HSE06 predicts that a defect pair of a germanium-on-aluminum substitution and a hafnium-on-aluminum substitution (Ge_{Al}–Hf_{Al}) in corundum (Al2O3) (defect charge -1, electron spin 1/2, point symmetry ~C3) has a net spin on all the Al atoms of 0.02 electrons, a net spin on all the Ge atoms of 0.45 electrons, a net spin on all the Hf atoms of 0.14 electrons and a net spin on all the O atoms of 0.39 electrons.
DD-PBE0 on HSE06 geometries gives a defect pair of a lithium-on-aluminum substitution and a titanium-on-aluminum substitution (Li_{Al}–Ti_{Al}) in wurtzite AlN in P6_3mc, #186 (q = 0, S = 1/2, approximate Cs symmetry) a net spin on all the Al atoms of 0.00 electrons, a net spin on all the Li atoms of 0.02 electrons, a net spin on all the N atoms of 0.97 electrons and a net spin on all the Ti atoms of 0.00 electrons.